Crystal & System & Functional & Remark & Lower limit of log10 of the uptake rate on Cu(111) over that on Si3N4 (250 °C) & Lower limit of log10 of the uptake rate on Cu(111) over that on Si3N4 (350 °C) & Upper limit of log10 of the uptake rate on Cu(111) over that on Si3N4 (250 °C) & Upper limit of log10 of the uptake rate on Cu(111) over that on Si3N4 (350 °C) \\
\hline
Cu(111) (bare) against a-Si$_{3}$N$_{4}$ terminated by NH$_{2}$ at 4.3 per nm² and NH at 4.3 per nm² & initial uptake of tetrakis(tert-butoxo)hafnium with no inhibitor, precursor partial pressure 10 Pa & transition-state theory on rev-vdW-DF2//r2SCAN+rVV10 (no better than guessing on published processes) & this method missed its lab check on sticking probabilities; first steps on ideal surfaces, not a film's selectivity; one patch of a glass that a learned potential made; the limits are for a further step that takes 1 s or no time; the slab has a lower form; this approach missed its lab check on selectivity & -3.2 & -4.1 & -0.3 & 0.2 \\